DFT results

At the SevenNet-0 (machine-learned potential) level, ordered CsSrBr₀.₅Cl₂.₅ [I4/mmm, tetragonal] shows a formation energy per atom of -2.33 eV/atom.